First-principles data

- bare W(110), surface W atom (bonded to H and 10 W, and to C of the adsorbate; level with the adsorbate-free surface's top heavy atom; one of 2 alike) beside reacted SiMe2(NMe2)2 (split into C5H15N2Si (on W) and CH3 (on W)), coverage 0.88 per nm²: r2SCAN ΔSCF on r2SCAN+rVV10 geometries (remark: its lab check passed, but had no case like this; other products may be lower) W 4f7/2 core-level binding energy relative to E_F (calibrated against one experimental peak) 31.21 eV, tungsten 4f7/2 core-electron binding energy shift (ΔCEBE) from the same level in the substrate -0.18 eV, W 4f7/2 XPS shift due to initial-state effects, measured from the substrate's own peak -0.02 eV, W 4f7/2 final-state shift vs. the substrate line -0.16 eV
- clean Ru(0001), W atom (bonded to 6 C, and to 2 Ru of the surface) of intact adsorbed W(CO)6, 0.99 nm⁻² coverage: RPBE ΔSCF on r2SCAN+rVV10 geometries (remark: its lab check passed, but had no case like this; its calibration, in a metal, may not carry over; at best metastable, as a reacted form is lower; less sure for a transition metal in a compound) W 4f7/2 core-level binding energy relative to E_F (calibrated against one experimental peak) 31.35 eV
- W(001)/orthorhombic Hf0.5Zr0.5O2/W(001) stack, W atom (bonded to 1 O at 2.00 Å and 9 W at 2.65 to 3.32 Å; in the electrode's outer plane that the polarization points away from) in a stack: PBEsol ΔSCF on r2SCAN geometries (remark: atoms' shifts narrowly missed their lab check; one small model of the interface) W 4f7/2 core-level binding energy referenced to E_F and calibrated against one experimental peak 30.98 eV, ΔE_B(W 4f) relative to the mean line inside the electrode -0.05 eV, W 4f core-level shift in the initial-state approximation, referenced to the mean line inside the electrode 0.16 eV, final-state component of the W 4f CLS (vs. mean line in the electrode interior) -0.21 eV
- bare RuAl(110) surface, W atom (bonded to O and 4 Cl, and to 2 Ru of the surface) of intact adsorbed WOCl4, 1.00 nm⁻² coverage: r2SCAN ΔSCF on r2SCAN+rVV10 geometries (remark: its lab check passed, but had no case like this; its calibration, in a metal, may not carry over; at best metastable, as a reacted form is lower; less sure for a transition metal in a compound) W 4f7/2 core-level binding energy relative to E_F (calibrated against one experimental peak) 32.92 eV
- amorphous HfO2 layer between (110)-oriented tungsten electrodes with an additional 6.2 oxygen atoms per square nanometre, W atom (bonded to 3 O at 2.06 to 2.27 Å and 5 W at 2.65 to 3.13 Å; in the electrode's outer plane) in a stack: r2SCAN ΔSCF (remark: atoms' shifts narrowly missed their lab check; one small model of the interface; the stack has a lower, rebuilt form) W 4f7/2 core-level binding energy referenced to E_F and calibrated against one experimental peak 31.59 eV, ΔE_B(W 4f) relative to the mean line inside the electrode 0.52 eV
- amorphous SiO2 between W(110) electrodes with 1.8 more O per nm², W atom (bonded to 2 Si at 2.48 to 2.52 Å and 10 W at 2.67 to 3.15 Å; in the electrode's outer plane) in a stack: PBEsol ΔSCF on r2SCAN geometries (remark: atoms' shifts narrowly missed their lab check; one small model of the interface; the stack has a lower, rebuilt form) W 4f7/2 core-level binding energy referenced to E_F and calibrated against one experimental peak 30.62 eV, ΔE_B(W 4f) relative to the mean line inside the electrode -0.53 eV, W 4f core-level shift in the initial-state approximation, referenced to the mean line inside the electrode -0.53 eV, final-state component of the W 4f CLS (vs. mean line in the electrode interior) 0.00 eV
- clean (0001) face of Al2O3 in the alpha phase, W atom (in F4W; bonded to 4 F, and to 3 O of the surface) of reacted WF6 (split into F4W (on Al and O) and 2 × F (on Al)), 0.73 nm⁻² coverage: PBEsol ΔSCF on r2SCAN+rVV10 geometries (remark: its lab check passed, but had no case like this; its calibration, in a metal, may not carry over; other products may be lower; less sure, as electrons probably drifted into a level that the hole pulls down; functionals disagree widely; less sure for a transition metal in a compound) W 4f7/2 XPS binding energy referred to the vacuum level of the surface before adsorption and calibrated to a single measured peak 41.68 eV
- amorphous Al2O3 layer between (110)-oriented tungsten electrodes with an additional 6.2 oxygen atoms per square nanometre, W atom (bonded to 2 O at 2.14 to 2.41 Å, 1 Al at 2.62 Å and 7 W at 2.63 to 3.18 Å; in the electrode's outer plane) in a stack: r2SCAN ΔSCF (remark: atoms' shifts narrowly missed their lab check; one small model of the interface; the stack has a lower, rebuilt form) W 4f7/2 core-level binding energy referenced to E_F and calibrated against one experimental peak 31.23 eV, ΔE_B(W 4f) relative to the mean line inside the electrode 0.12 eV
- gaseous tetrachlorooxotungsten (WOCl4), W atom (bonded to O and 4 Cl), isolated molecule: r2SCAN ΔSCF on r2SCAN+rVV10 geometries (remark: its lab check passed, but lacked some of these elements; its calibration, in a metal, may not carry over; functionals disagree widely; less sure for a transition metal in a compound) vacuum-referenced W 4f7/2 core-level binding energy calibrated against one experimental peak 42.89 eV
- bare MgO(100) surface, W atom (bonded to 6 C, and to Mg of the surface) of intact adsorbed W(CO)6, 0.71 nm⁻² coverage: PBEsol ΔSCF on r2SCAN+rVV10 geometries (remark: its lab check passed, but had no case like this; its calibration, in a metal, may not carry over; less sure for a transition metal in a compound) W 4f7/2 XPS binding energy referred to the vacuum level of the surface before adsorption and calibrated to a single measured peak 35.88 eV
- bare NiSi(010), in the setting Pnma, whose b is the shortest axis, W atom (bonded to 6 C) of intact adsorbed W(CO)6, coverage 0.89 per nm²: PBEsol ΔSCF on r2SCAN+rVV10 geometries (remark: its lab check passed, but had no case like this; the thin slab distorts; the surface is metastable, as it has a lower form; its calibration, in a metal, may not carry over; a bond of the surface opens; less sure for a transition metal in a compound) W 4f7/2 core-level binding energy relative to E_F (calibrated against one experimental peak) 31.20 eV
- bare NiAl(110) surface, W atom (bonded to 5 Cl, and to Ni of the surface) of intact adsorbed WCl5, 1.08 nm⁻² coverage: PBEsol ΔSCF on r2SCAN+rVV10 geometries (remark: its lab check passed, but had no case like this; its calibration, in a metal, may not carry over; about the mean of a spin-split line; less sure for a transition metal in a compound) W 4f7/2 core-level binding energy relative to E_F (calibrated against one experimental peak) 31.96 eV